* the gas-phase protolysis MnCp2 + CH3CH2OH → Mn(CH3CH2O)Cp + CpH: ωB97X-D3(BJ) d(Mn–O) of the new bond in the first product 1.85 Å, Mayer bond order (MBO) of the newly formed Mn–O bond in the first product 0.84, Hirshfeld atomic charge of manganese in product 1 0.45 e, r(H–C) for the bond formed in the second product 1.11 Å, H-C Mayer BO (bond formed, product 2) 0.92